Calculated properties

Calculations on PtSSe [R3̄m] with optB88-vdW yield a formation enthalpy of -0.45 eV/atom.